| Compound | Method | Nearest surface N distance from adsorbate Mo [Å] | Shortest adsorbate-surface Mo-Mo bond length [Å] | Longest molybdenum-carbon bond length in the adsorbate [Å] | Longest intra-adsorbate C-C bond length [Å] |
|---|---|---|---|---|---|
| MoCp adsorbed on Mo/N-terminated β-Mo2N(001) | rev-vdW-DF2 | 1.95 | 2.79 | 2.38 | 1.43 |